Calculated properties

the gas-phase reaction [Y(OMe)3]2 → 2 Y(OMe)3 was studied in a collision-limit estimate on r2SCAN-D4//PBE0-D3(BJ) (remark: not checked against measurements), where its log10 of an upper bound on the high-pressure rate constant in s⁻¹ at 200 °C equals -7.5, its log10 of an upper bound on the high-pressure rate constant in s⁻¹ at 300 °C equals -2.7 and its log10 of an upper bound on the high-pressure rate constant in s⁻¹ at 400 °C equals 0.6. Within a collision-limit estimate on CCSD(T)//PBE0-D3(BJ), the gas-phase reaction Cu(nacnac)(NH3) → Cu(nacnac) + NH3 (nacnac: N,N'-dimethyl-2,4-pentanediiminato) (remark: not checked against measurements) is found to have a log10 of an upper bound on the high-pressure rate constant in s⁻¹ at 200 °C of 9.4, a log10 of an upper bound on the high-pressure rate constant in s⁻¹ at 300 °C of 10.7 and a log10 of an upper bound on the high-pressure rate constant in s⁻¹ at 400 °C of 11.6. the gas-phase reaction Cu(hfac)(PH3) → Cu(hfac) + PH3 (hfac: hexafluoroacetylacetonato) was studied in a collision-limit estimate on r2SCAN-D4//PBE0-D3(BJ) (remark: not checked against measurements), where its log10 of an upper bound on the high-pressure rate constant in s⁻¹ at 200 °C equals -2.2, its log10 of an upper bound on the high-pressure rate constant in s⁻¹ at 300 °C equals 1.2 and its log10 of an upper bound on the high-pressure rate constant in s⁻¹ at 400 °C equals 3.5. the gas-phase reaction WOCl4(NCMe) → WOCl4 + MeCN (NCMe: acetonitrile) was studied in a collision-limit estimate on ωB97M-V//PBE0-D3(BJ) (remark: not checked against measurements), where its log10 of an upper bound on the high-pressure rate constant in s⁻¹ at 200 °C equals 10.4, its log10 of an upper bound on the high-pressure rate constant in s⁻¹ at 300 °C equals 11.6 and its log10 of an upper bound on the high-pressure rate constant in s⁻¹ at 400 °C equals 12.5.